Si dangling-bond site (neighbours: two C, one O) near the SiO2-on-3C-SiC(001) interface, 0.8 Å into the 3C-SiC from interface 1, total charge 0, reaction: Si• + H2O → Si-OH + H by HSE06 + transition-state theory with a kT/h prefactor (remark: one path at one site in one model; the bonds that change differ from those named; a higher saddle may be missing; the products have a lower arrangement; not checked against measurements) => base-10 logarithm of the reverse rate constant (s⁻¹) including zero-point energy at 125 °C 4.2, base-10 logarithm of the reverse rate constant (s⁻¹) including zero-point energy at 400 °C 8.0
RuF5···GeH3 pre-reaction complex for gas-phase abstraction leading to RuF4 + GeH3F, quintet by PBE0-D3(BJ)//ωB97X-D3(BJ) (remark: not checked against measurements) => ΔH(298 K) relative to separated reactants -73.8 kJ mol⁻¹
HZO (space group No. 7), Ta replacing Hf next to F replacing O, ordered phase of the alloy, minimum-energy defect configuration at each q by HSE06 (remark: the pair may not be bound; the supercell may bias an open shell's anisotropy; not checked against measurements) => dΔE_f/dε for (001) in-plane biaxial strain (positive in tension), q = +1, εF = 0 at the VBM 25 meV/%, rate of change of formation energy with axial tensile strain, stress applied along [100] only, charge +1, electron chemical potential at the valence band maximum -5 meV/%
reaction Ir(MeCp)(cod)* → Ir(cod)* + (MeCp)* on Ir(111) precovered with 7.4 O per nm², 1.61 nm² cell, cod: 1,5-cyclooctadiene by harmonic transition-state theory on r²SCAN+rVV10//rev-vdW-DF2 (remark: the same calculation in rev-vdW-DF2 missed its lab check on clean surfaces' barriers; any barrier to entering the layer is left out; DFT didn't follow the whole path; may be too fast, as any rise to the separated fragments isn't counted) => log10 of the reactive sticking probability at 300 °C, assuming no blocking by the layer -4.8
2H-MoSe2 (P63/mmc) with S on 2.08% of the Se sites (6.7×10²⁰ cm⁻³), bulk layered crystal, periodic array of neutral dopants, at the undoped r2SCAN+rVV10 lattice, no spin-orbit coupling by LAK on r²SCAN+rVV10 geometries (remark: the same calculation in HSE06 missed its lab check) => calculated energy gap change due to doping, between the band edges of host character 0.000 eV
Ca/Mo co-substituted Pca2₁ HfO2 (Ca on 3.12% of cation sites, Mo on 3.12% of cation sites), stress-free, one Hf30CaMoO64 SQS, monodomain, 1 = long axis, 3 = polarization direction with fluorite as the nonpolar reference by LDA (remark: not checked against measurements) => piezoelectric stress constant e33 -1.48 C m⁻², piezoelectric stress constant e31 -1.52 C m⁻², piezoelectric stress constant e32 -1.41 C m⁻², piezoelectric stress constant e15 -0.18 C m⁻², piezoelectric stress constant e24 0.74 C m⁻²
HI on CH3-precovered Ru(0001) (6.9 CH3/nm²), periodic surface cell of 1.02 square nanometres by optB88-vdW//rev-vdW-DF2 (remark: the same calculation in rev-vdW-DF2 missed its lab check on clean surfaces; an adsorbed state may be short-lived; it binds differently on the clean surface) => change in E_ads with respect to the pristine surface (positive = less strongly bound) 0.49 eV
reactant complex of the gas-phase oxidative addition Ru(tmm)(CO)2 + H2S → RuH(tmm)(SH)(CO)2, singlet; tmm: trimethylenemethane by PBE0-D3(BJ)//ωB97X-D3(BJ) (remark: not checked against measurements) => ΔH(298 K) relative to separated reactants -111.6 kJ mol⁻¹